Calculated properties

[MACE-MPA-0 (machine-learned potential)] BaSr3O3 (barium strontium oxide) in #44, ε_biax = +0.5% in the (001) plane: cell volume per atom = 29.1 A^3/atom
[HSE06] InAl3As4 (indium aluminum arsenide) in #139: calculated electronic band gap = 0.00 eV
[HSE06] Ti4Nb4Mo4CoCu3 in #215: electronic density of states near the Fermi level (within about 0.4 eV) = 0.640 states/eV per atom, spin polarisation of the electronic states near the Fermi level = 7.80 %, largest on-site spin moment = 1.810 μB
[PBEsol+U] rutile vanadium dioxide in #136, +3% [001]/[100] shear strain (remark: doubtful: the cells may be in different spin or electronic states, so their differences needn't come from the stated change): largest on-site spin moment = 0.924 μB, strain energy = -12.78 meV/atom
[optPBE-vdW] MnNi2 intermetallic in #8: total magnetic moment per atom = 0.00 μ_B/atom
[r²SCAN] CaPb2Te3 (calcium lead telluride) in #71, +1% axial strain along [010] at fixed cross-section: hole conductivity effective mass (directional harmonic mean) = 0.185 m₀, strain energy = 1.052 meV/atom, tension-positive uniaxial stress = 0.997 GPa
[HSE06+D3(BJ)] C24H15PF6O8S8 in #2: calculated electronic band gap = 0.26 eV
[r²SCAN] InAlSe2 (indium aluminum selenide) in #122, under an applied pressure of 0.5 GPa: hole conductivity effective mass (directional harmonic mean) = 0.467 m₀
[PBEsol] MgAgCl3 (magnesium silver chloride) in #162: m_e* = 0.42 m₀
[PBEsol0] HgZn5Se2Te4 in #156: calculated electronic band gap = 1.33 eV
[r²SCAN] Nb3SnC in Cmcm, +2% biaxial strain in the (100) plane: cell volume per atom = 16.5 A^3/atom
[r²SCAN] Ir2Co3PtAl2 in Pmmm: lattice parameter along the a axis = 3.708 Å, unit-cell parameter b = 3.710 Å, unit cell dimension c = 7.653 Å, mass per unit volume = 12.78 g/cc, mean NN distance = 2.609 Å, smallest first-neighbour distance of iridium = 2.595 Å
[HSEsol] CsNa2P (cesium sodium phosphide) in #166: calculated E_g (direct) = 0.834 eV, hole conductivity effective mass (directional harmonic mean) = 0.412 m₀
[LC-ωPBE] Sn2BiNbO6 (tin bismuth niobium oxide) in #146, +4.5% strain applied along the [11-20] axis: calculated E_g (direct) = 7.873 eV
[HSE06] Mg2SiO4 (magnesium orthosilicate) in #164, ε_biax = -0.8% in the (0001) plane: strain along the (0001) plane normal = 0.293 %
[HSE06] MgScAu in P-62m: enthalpy of formation = -0.62 eV atom⁻¹